Calculated properties

According to r2SCAN+rVV10, a free-standing (110) film of 8 cation layers cut from polar orthorhombic (Pca21) Hf0.5Zr0.5O2 (polar axis c, Hf and Zr in alternate planes, 2×1 cell, bare) (remark: not checked against measurements) has a specific surface energy (mean of both faces) of 1.96 J/m², a ΔE vs. bulk monoclinic (P21/c) of 602.9 meV per cation, a bulk energy difference ΔE, parent phase minus monoclinic (P21/c) phase of 39.3 meV per cation and an absolute value of the vacuum-level discontinuity across the film of 0.00 eV.
According to r2SCAN on r2SCAN+rVV10 geometries, a free-standing (001) film of 8 cation layers cut from tetragonal (P42/nmc) ZrO2 (indexed on a 3.6 × 3.6 × 5.2 Å cell, with 2 H2O taken up on each face per 26 Å² cell) (remark: the same calculation in r2SCAN+rVV10 missed its lab check; it may have no barrier to the lower form; only metastable) has a specific surface energy (mean of both faces, relative to the crystal and free H2O at 0 K) of 0.18 J/m² and a binding energy per adsorbed H2O relative to the pristine film (negative for favorable binding) of -0.975 eV.
According to PBEsol on r2SCAN+rVV10 geometries, a polar o-phase (Pca21) HfO2 (001) film with 3 layers of metal ions and vacuum on both sides (polar axis along c, 2 H2O adsorbed on each surface and 1 H⁺ transferred from the positive to the negative surface per 26 Å² cell) (remark: not checked against measurements) has a specific surface energy (mean of both faces, relative to the crystal and free H2O at 0 K) of -0.29 J/m², an excess energy over the bulk monoclinic (P21/c) polymorph and free H2O molecules at 0 K of -97.5 meV per cation, a bulk energy difference ΔE, parent phase minus monoclinic (P21/c) phase of 60.0 meV per cation and a reaction energy ΔE_rxn for H2O uptake (per cell, bare-film reference, negative if downhill) of -8.487 eV.